First-principles data

Compound & System & Theory & Remark & Germanium-73 quadrupole coupling constant (QCC) [MHz] & Voronoi atomic spin population ρ [electrons] \\
\hline
hexagonal germanium oxide & Al$_{Ge}$-H$_{i}$ associate, charge +1, spin 1/2, about C1 symmetry, nucleus: Ge with 4 O at 1.73 to 1.74 Å, 3.56 Å from the atom with the most spin & r2SCAN on HSE06 geometries & HSE06, which gave the structure, may spread the hole too far & -7.72 & -0.002 \\